Computed values

rev-vdW-DF2 gives ICl2F (P6122) an E_f of -0.67 eV per atom.